Calculated properties

compound & space group & case & functional & remark & result \\
\hline
isolated Rh adatom at an Ru-alloyed B-type step edge on Rh(111) (Ru in alternate edge sites) & - & - & r2SCAN+rVV10 & the slab's magnetism may be an artefact; the added element's arrangement is assumed & ΔE(terrace → step foot) -1.067 eV \\
wurtzite-type Al$_{0.67}$Sc$_{0.33}$N with yttrium substituted on 4.17% of the cation sites & - & stress-free, one quasi-random Al30Sc16Y2N48 cell, lowest unconstrained path found for polarization reversal in 48 formula units & DFT (LDA) & not checked against measurements & polarisation switching barrier 56.3 meV per formula unit \\
amorphous Si3N4 with 4.3 NH2 and 4.3 NH per nm² & - & reaction [C5H9O2]* + MoCl5 → Cl* + [C5H9O2]MoCl4 at a full inhibitor layer of pivalic acid (bound by tBuCOOH + NH2* → C5H9O2* + NH3; 3.4 per nm²), 1.16 nm² cell, gas at 10 Pa & transition-state theory on HSE06-D3(BJ)//r2SCAN+rVV10 & not checked against measurements; from a constrained structure, not a true saddle; its edge-sharing tetrahedra may be unusually reactive; one patch of a glass that a learned potential made; the slab has a lower form; with estimated vibrations & log10 of the reaction probability per surface collision at 400 °C -44.8 \\
Ru & P63/mmc & (20-21) surface, unreconstructed, terrace ending in a close pair of planes, vicinal to (10-11), lowest-energy edge termination in PBEsol, whose least coordinated atom is Ru with 8 neighbours & DFT-PBEsol & not checked against measurements & surface energy 3.47 J/m^2 \\
bare Ag(111) & - & ordered monolayer of the phosphonic acid C12H27O3P (R-PO(OH)2 → RPO3H* + ½ H2, R = dodecyl), 3.97 molecules per nm², 2 per cell & rev-vdW-DF2 & this kind of calculation missed its lab check; such tilts were far too large & average chain tilt angle with respect to the surface normal 48.5 degrees \\
amorphous 1:3:2 indium-gallium-zinc oxide & - & O atom (bonded to 2 In, 1 Ga and 1 Zn; 2.57 Å from the defect) at interstitial H (charge -1; as a hydroxyl; nearest metals Ga at 2.4 Å, Zn at 2.5 Å, Zn at 2.5 Å, Zn at 2.7 Å and Ga at 2.7 Å) & HSE06 on r2SCAN geometries & such values missed their lab check; a learned potential made the glass; metals trap two of the electrons, and in HSE06 such forms are almost never as stable as charge +1; includes a lasting rearrangement of the glass & oxygen-17 quadrupolar coupling C_Q -4.32 MHz \\
gaseous GaCl2(NHiPr) & - & - & PBE0-D3(BJ) & - & Ga-L bond length (L bound through Cl) 2.119 Å; Ga-L bond length (L bound through N) 1.780 Å; intrinsic atomic orbital (IAO) charge of the central Ga atom 0.88 e; net atomic charge of the central gallium atom by Bader partitioning 1.63 e \\
O on Cl's site in free-standing monolayer ZrNCl (β) & - & - & dielectric-dependent range-separated hybrid r2SCAN & one charge is never the lowest in HSE06 (negative U); such values missed their lab check & (0/+) CTL above the VBM 1.67 eV; (0/+) CTL below the CBM 2.21 eV; vacuum-aligned ε(+1/0) -6.29 eV; (−/0) CTL above the VBM 0.91 eV; (−/0) CTL below the CBM 2.97 eV; vacuum-aligned ε(0/-1) -7.06 eV \\
Ti substituting for Al at the Σ5 (310)[001] symmetric tilt grain boundary in CsCl-type RuAl & - & one solute atom per 0.84 nm² & DFT (r2SCAN) & not checked against measurements & ΔW$_{sep}$ per solute atom (Rice-Wang), solute at the most stable site of either fracture surface, negative for embrittlement -0.04 eV; W$_{sep}$(segregated) − W$_{sep}$(clean), solute at the lowest-energy site on either fracture surface -0.01 J/m^2; fracture-surface segregation energy, lowest over the sites of both surfaces, relative to substitutional solute in bulk RuAl (negative = attractive) 0.08 eV \\
β-SiC & - & P$_\text{Si}$–O$_\text{C}$ center, in its lowest form at each charge & DD-r2SCAN & not checked against measurements & relaxation volume at charge +1, Fermi level at the top of the valence band 0.4 Å³; V$_{rel}$ (q = +1, E$_F$ = CBM) 0.1 Å³; dE_f/dε_∥ ((001) biaxial strain, tension positive, charge state +1, E$_F$ = E$_{VBM}$) -9 meV/%; dE_f/dε for uniaxial stress ∥ [110] (ε > 0 in tension, q = +1, E$_F$ = E$_{VBM}$, min. over orientations) -94 meV/%; max. dE_f/dε over orientations (uniaxial stress ∥ [110], tensile ε > 0, q = +1, E$_F$ = E$_{VBM}$) 85 meV/% \\
zinc-blende InP & F$\bar{4}$3m & Au$_\text{In}$ defect, neutral, 2 unpaired electrons, 1e20 defects/cm³ & r2SCAN + T-matrix and Boltzmann transport & this method missed its lab check; leaves out scattering by the defect's spin or reorientation; sensitive to a small gap between the defect's levels & reduction in lattice thermal conductivity at 300 K 80 %; additional thermal resistivity at 300 K 63 m K/kW \\
potassium–iron neutral-atom pair in isolation & - & lowest electronic state found, head-on collision, by centre-of-mass energy & scalar-relativistic LDA & not checked against measurements & internuclear separation at closest approach for E = 1000 eV 0.4902 Å; internuclear separation at closest approach for E = 3000 eV 0.3283 Å \\
clean Pt(111) surface & - & reaction MoO2Cl2 → MoO2Cl* + Cl* at a full inhibitor layer of aniline (bound by aniline → aniline*; 1.8 per nm²), less one molecule per cell,, 1.67 nm² cell & r2SCAN+rVV10 & - & atoms-in-molecules (AIM) charge of the reacting Mo atom at the transition state 2.21 e; atoms-in-molecules (AIM) charge of the reacting Cl atom at the transition state -0.45 e \\
thermal ALD of Ni2Si on Ni-terminated δ-Ni2Si(100) (axes b < a < c) from Ni(iPr-amd)2, then SiH2Cl2 & - & doses: 10 Pa for 2 s then 100 Pa for 10 s, with 5 s purges, iPr-amd: N,N'-diisopropylacetamidinate & a mean-field microkinetic model on optB88-vdW//rev-vdW-DF2 (worse than guessing on published processes) & this model missed its lab check; growth from the precursor alone may be false; the model has no sink for the precursor's carbon, so any that stays limits growth; some by-products' volatility is assumed; unlimited, CVD-like growth from an endless supply of gas, off the film's composition, with solid C favoured & net Ni gain per ALD cycle at a substrate temperature of 400 °C 2000 atoms/nm²; net Si gain per ALD cycle at a substrate temperature of 400 °C 2300 atoms/nm² \\
amorphous In-Ga-Zn oxide (In:Ga:Zn = 2:1:2) & - & O atom (bonded to 1 In, 1 Ga and 1 Zn; 1.74 Å from the defect) at interstitial H (charge +1; as a hydroxyl; nearest metals Ga at 2.4 Å, In at 2.4 Å, In at 2.7 Å, Zn at 2.8 Å and Zn at 3.0 Å) & LAK on r2SCAN geometries & such values missed their lab check; a learned potential made the glass & oxygen-17 quadrupolar coupling C_Q -4.07 MHz \\
Ti_Si defect 3.8 Å beneath the Co/Si-terminated (110) surface of CoSi$_2$ & - & - & rev-vdW-DF2 & this method missed its lab check on pure metals & energy to replace one silicon atom with titanium using the elemental solids as reservoirs -0.32 eV \\
unpassivated silicon (100) in the p(2×2) tilted-dimer structure & - & F atom (bonded to C, and to Si of the surface) of intact adsorbed CH3F, coverage 0.85 per nm² & HSE06 ΔSCF on r2SCAN+rVV10 geometries & not checked against measurements; less sure, as electrons probably drifted into a level that the hole pulls down & F 1s binding energy shift relative to F bonded to C in gas-phase CH$_3$F -0.34 eV \\
bare TiN(100) versus amorphous SiO2 with 4.1 OH per nm² & - & initial uptake of RuO4 after the inhibitor (dimethylamino)trimethylsilane (100 Pa; a layer with a one-molecule gap in each cell wherever it stays), precursor at 10 Pa & transition-state theory on optB88-vdW//r2SCAN+rVV10 (no better than guessing on published processes) & r2SCAN+rVV10 missed its lab check on sticking probabilities; first steps on ideal surfaces, not a film's selectivity; one patch of a glass that a learned potential made; the slab has a lower form; this approach missed its lab check on selectivity; uptake on SiO2 may be too high; uptake on TiN(100) may be too high & log10(rate on TiN(100) / rate on SiO$_2$) at 150 °C 13.6; log10(rate on TiN(100) / rate on SiO$_2$) at 250 °C 12.1 \\
CHNH* → CH* + NH* on the Si-terminated (10$\bar{1}$1) surface of hexagonal MoSi$_2$ & - & - & rev-vdW-DF2 & this method missed its lab check; the barrier may be too low, as DFT didn't follow the whole path & intrinsic activation energy of the surface step, from the adsorbed reactant 1.14 eV \\
complex of fluorine with a Ge dangling bond (back-bonded to 2 Ge + 1 O) in the near-interface region of HfO$_2$ on Ge(001) & - & 0.3 Å into the Ge from interface 2, the lower (001) face of Ge against HfO2 & DFT (r2SCAN) & one site in one model; the site was built around H, so may be tight; a lower structure may be missing; not checked against measurements & binding energy of F relative to a free F atom (positive if bound), charge state 0 before and after binding 4.52 eV; dissociation energy to release a free F atom with the Fermi level at the VBM of Ge (positive if bound) 4.37 eV; binding energy relative to an isolated F atom with the Fermi level at Ge midgap (positive = bound) 4.24 eV; binding energy relative to an isolated F atom with the Fermi level at the Ge conduction band minimum (positive = bound) 4.11 eV \\
Ni-Al compound Ni$_2$Al$_3$ & P$\bar{3}$m1 & - & RPBE + defect scattering theory & not checked against measurements & ρ$_0$ per at.% of excess Ni, dilute limit, excess accommodated by Ni interstitials 13.5 μΩ cm; dilute-limit residual resistivity increase per at.% of excess Al, off-stoichiometry accommodated by Al antisites on the Ni sublattice 6.55 μΩ cm \\
electron attachment to an isolated BO(OH) molecule with dissociation into neutral BO and the OH⁻ anion & - & - & CCSD(T)//ωB97X-D3(BJ) & not checked against measurements & thermochemical threshold E$_{th}$(0 K) 4.28 eV \\
gaseous Sn(iPr)(NMe2)⁺ & - & doublet, cation of: (dimethylamido)(isopropyl)tin & ωB97X-D3(BJ) & - & Hirshfeld charge on Sn 0.62 e; total Hirshfeld charge of the CH(CH₃)₂ moiety 0.32 e; Hirshfeld charge of the dimethylamido group 0.05 e; Hirshfeld spin density on Sn 0.38; Hirshfeld spin population on the isopropyl ligand 0.61; Hirshfeld spin population on the dimethylamido ligand 0.01 \\
aqueous cleavage of the Si-O bond of Si(OH)2-O in the ring Si(OH)2O(SiH2O)3 (a cluster model of SiO2) by water (helped by H3PO4) & - & 3 further explicit waters, etchant at 1 mol/L, associative path & r2SCAN-D4/SMD//B3LYP-D4 & this method missed its lab check & activation free energy at 25 °C (largest rise from the reactants or any earlier minimum) 86.1 kJ/mol; common logarithm of the transition-state theory (TST) rate per bond per second in 1 molar etchant at 25 °C -2.3 \\